| Crystal | Symmetry | System | Theory | Result |
|---|---|---|---|---|
| Ni₂MgP₂ | I4/mmm, tetragonal | Co atom occupying a Ni lattice site (CoNi), 1-in-10 replacement | MS-PBEl | density of states within about 0.4 eV of the Fermi level 0.444 states/eV per atom |
| Ga₃Pt₄ScLa₂ | P4̄m2, tetragonal | - | HSE06 hybrid DFT | density of states within about 0.4 eV of the Fermi level 0.525 states/eV per atom |
| Pd₂Zr | I4/mmm, tetragonal | - | r2SCAN+SOC | density of states within about 0.4 eV of the Fermi level 0.523 states/eV per atom |
| Ga₃Ca₅ | Fmmm, orthorhombic | Ba atom occupying a Ca lattice site (BaCa) (4-fold site), 1-in-20 replacement | DFT (PBEsol) | density of states within about 0.4 eV of the Fermi level 0.832 states/eV per atom |
| Fe2Ni5 | C2/c | - | HSE06 hybrid DFT | density of states within about 0.4 eV of the Fermi level 0.279 states/eV per atom; spin polarisation near the Fermi level -24.33 %; largest spin moment on one atom 3.371 μB |
| Ga₃Zr₅ | P6₃/mcm, hexagonal | Al atom occupying a Ga lattice site (AlGa), 16.7% Al doping | r2SCAN+SOC | density of states within about 0.4 eV of the Fermi level 0.897 states/eV per atom |
| CuY₂Mg₂ | C2/c, monoclinic | - | SG4 | density of states within about 0.4 eV of the Fermi level 0.886 states/eV per atom |
| InGa3 | P4mm | - | PBEsol+D3 | density of states within about 0.4 eV of the Fermi level 0.383 states/eV per atom |
| BiAg₂BaAs | P4/nmm, tetragonal | Sr atom occupying a Ba lattice site (SrBa), 1-in-8 replacement | DFT-LDA | density of states within about 0.4 eV of the Fermi level 0.273 states/eV per atom |
| Ru₂B₃ | P6₃/mmc, hexagonal | Br atom occupying a B lattice site (BrB) (6-fold site), 1-in-24 replacement | DFT (PBEsol) | density of states within about 0.4 eV of the Fermi level 0.378 states/eV per atom |
| ZrHfCa₂Sb₄ | P2/m, monoclinic | Se atom occupying a Sb lattice site (SeSb) (next to 3 Ca, 1 Hf and 2 Zr), 1-in-16 replacement | optB88-vdW | density of states within about 0.4 eV of the Fermi level 0.284 states/eV per atom |
| Ir₆HfSi₄ | P6̄m2, hexagonal | neutral Ir vacancy defect (VIr) (11-fold site), 33-atom supercell | r2SCAN meta-GGA | density of states within about 0.4 eV of the Fermi level 0.316 states/eV per atom |
| GaZr₃O | Cmcm, orthorhombic | - | DFT (PBEsol) | density of states within about 0.4 eV of the Fermi level 0.568 states/eV per atom |
| TiV3C2P2 | P3m1 | - | optB88-vdW | density of states within about 0.4 eV of the Fermi level 0.403 states/eV per atom |
| AlIrRuMo₅ | Pmm2, orthorhombic | neutral Mo vacancy defect (VMo) (site 1 of 3), 32-atom supercell | HSE06 hybrid DFT | density of states within about 0.4 eV of the Fermi level 0.546 states/eV per atom |
| TaSe₂ | Cm, monoclinic | Si atom occupying a Se lattice site (SiSe) (site 1 of 2), 1-in-24 replacement | rVV10 | density of states within about 0.4 eV of the Fermi level 0.542 states/eV per atom |
| C54 TiSi₂ | Fddd, orthorhombic | Sb atom occupying a Ti lattice site (SbTi), 1-in-12 replacement | DFT (PBEsol) | density of states within about 0.4 eV of the Fermi level 0.396 states/eV per atom |
| Ir7Rh | Fm-3m | neutral Ir vacancy (next to 12 Ir), 32-atom cell | HSEsol | density of states within about 0.4 eV of the Fermi level 0.734 states/eV per atom |
| Bi₃Ba₅ | P6₃/mcm, hexagonal | Te atom occupying a Bi lattice site (TeBi), 1-in-12 replacement | r2SCAN+rVV10+SOC | density of states within about 0.4 eV of the Fermi level 0.440 states/eV per atom |
| NbTa₂TiC₄ | P4mm, tetragonal | Sc atom occupying a Ta lattice site (ScTa) (site 1 of 2), 1-in-8 replacement | AM05 | density of states within about 0.4 eV of the Fermi level 0.297 states/eV per atom |
| Zn₃Cu₂Ni | P3̄m1, trigonal | - | r2SCAN-L | density of states within about 0.4 eV of the Fermi level 0.349 states/eV per atom |
| Nb₂₅La₂C₂₇ | I4/mmm, tetragonal | middle dopant–dopant configuration | DFT (PBEsol) | density of states within about 0.4 eV of the Fermi level 0.389 states/eV per atom |
| AlFe₃Si₂ | P4/mmm, tetragonal | - | r2SCAN meta-GGA | density of states within about 0.4 eV of the Fermi level 0.567 states/eV per atom |
| SnGe₁₁ | Cm, monoclinic | In atom occupying a Sn lattice site (InSn), 1-in-4 replacement | optB88-vdW | density of states within about 0.4 eV of the Fermi level 0.106 states/eV per atom |
| Al₂Pt₇CaSr₂ | R3̄m, rhombohedral | Pb atom occupying an Al lattice site (PbAl), 12.5% Pb doping | HSE06 hybrid DFT | density of states within about 0.4 eV of the Fermi level 0.284 states/eV per atom |
| eta2-CuAl | - | Ga atom occupying a Cu lattice site (GaCu) (site 2 of 3), 20% Ga doping | HSE06 hybrid DFT | density of states within about 0.4 eV of the Fermi level 0.242 states/eV per atom |
| AlTa₄C₃ | P6₃/mmc, hexagonal | Ru atom occupying a Ta lattice site (RuTa) (6-fold site), 3.12% Ru doping | HISS | density of states within about 0.4 eV of the Fermi level 0.235 states/eV per atom |
| PdRh₂Nb | P4/mmm, tetragonal | Au atom occupying a Pd lattice site (AuPd), 1-in-8 replacement | WC | density of states within about 0.4 eV of the Fermi level 0.646 states/eV per atom |
| ZnCuPtSr | R3m, rhombohedral | neutral Zn on the Pt site (ZnPt), 32-atom supercell | HSE06 hybrid DFT | density of states within about 0.4 eV of the Fermi level 0.328 states/eV per atom |
| TiCr2Mn | F-43m | - | vdW-DF2 | density of states within about 0.4 eV of the Fermi level 0.767 states/eV per atom |
| ZnPd₈Mg₂ | P4/mmm, tetragonal | Au atom occupying a Mg lattice site (AuMg), 25% Au doping | optB86b-vdW | density of states within about 0.4 eV of the Fermi level 0.796 states/eV per atom |
| SnGa₅Ba₅ | P6̄m2, hexagonal | Hf atom occupying a Ba lattice site (HfBa) (14-fold site), 1-in-15 replacement | DFT (PBEsol) | density of states within about 0.4 eV of the Fermi level 0.455 states/eV per atom |